Calculated properties

## Pt5 S1 Se3 in P1
HSE results
remark: doubtful: it includes the strain energy of another functional's geometry
mixing enthalpy with respect to P21/c Pt5Se4 and P21/c Pt5S4: 5.028 meV per atom